Simulation summary

RuIr2NiAl4(110) surface (P4mm), thickness t = 10.5 Å by HSE -> work function 4.94 eV
BaHfP2 (R-3m) by r²SCAN -> lattice parameter a 3.959 angstrom, c lattice constant 21.64 angstrom
CsLiI2 (Immm) by PET-OMat-S (machine-learned potential) -> Hill shear modulus 4.72 GPa, isotropic Young's modulus in the Voigt–Reuss–Hill (VRH) scheme 12.30 GPa, ν (Hill average) 0.304, speed of sound (longitudinal, polycrystalline) 2.131 km/s, transverse acoustic velocity vT in polycrystalline form 1.130 km/s, Debye temperature ΘD from the average sound velocity 106.3 K
Fr2LaAgBr6 (Fm-3m) by HSE -> computed maximum gap around the Fermi energy 4.541 eV, computed occupied-unoccupied gap 4.541 eV
tristrontium dibismuthide (Sr3Bi2) (P-3m1) by HSEsol -> computed E_gap 0.58 eV
ReOF2 (C2/m), nanosheet, 1-layer by HSE -> computed E_gap 0.00 eV
Zr3SiO8 (I-42m), neutral Zr vacancy (8-fold site), 24-atom cell by HSE -> computed maximum gap around the Fermi energy 3.871 eV, computed occupied-unoccupied gap 0.000 eV, total magnetization of the cell 2 μ_B, largest on-site spin moment 0.418 μ_B
K3CrO8 (I-42m), point defect Li_i^0, calculated in a cell of 24 atoms by HSE -> computed maximum gap around the Fermi energy 2.851 eV, computed occupied-unoccupied gap 2.851 eV, total magnetization of the cell 3 μ_B, largest on-site spin moment 2.120 μ_B
Pb7Se5Te2 (C2/m), point defect V_Pb^0 (site 4 of 4), calculated in a cell of 42 atoms by r²SCAN -> average outward movement of the atoms coordinating the defect site -0.030 angstrom, largest atomic shift in the host crystal 0.162 angstrom
Hf4AuZnC2(11-20) surface (P-6m2), thickness t = 8.1 Å by HSE12s (remark: doubtful: it includes the strain energy of another functional's geometry) -> surface energy σ 2.10 J m⁻²
MgZn6O7 (Imm2), point defect V_O^0 (site 1 of 4), relative to the pure elements, supercell of 28 atoms by GGA-PBEsol -> ΔEf 4.73 eV
monoclinic digallium triselenide, point defect Ni_Ga (site 2 of 2), substitution level 1/12 by HSE -> computed occupied-unoccupied gap 0.556 eV, total magnetization of the cell 3 μ_B, largest on-site spin moment 1.585 μ_B
ordered Sn0.5Si0.5O2 (C222_1) by WC -> computed E_gap 3.01 eV
La5SiTe4(001) surface (I4/m), thickness t = 12.7 Å by r²SCAN+SOC -> work function 2.80 eV
Sr8Pd5Au (I-4), point defect Ba_Sr (next to 1 Au and 2 Pd), substitution level 1/16 by r²SCAN -> lattice parameter a 9.461 angstrom, c lattice constant 9.412 angstrom, average bond length at the dopant site (3 nearest neighbors) 3.131 angstrom, volume change per atom 0.878 %
GeSiN2O (Cc) by HSE -> lattice parameter a 9.130 angstrom, unit-cell parameter b 5.632 angstrom, c lattice constant 4.984 angstrom, D_calc 3.752 g/cm3, mean distance to the closest neighbouring atom 1.688 angstrom, cell angle beta (conventional cell) 90.65 °